First-principles data

Compound	Symmetry	System	Method	Specific surface energy [J/m²]
LiLa4NiO8	Cmmm	(010) surface, ending in 2 O over 2 La	r²SCAN+U	1.09
BaPtAs	P2₁3	(210)-oriented surface, Pt-terminated, with Pt and BaAs beneath	r²SCAN+rVV10	0.81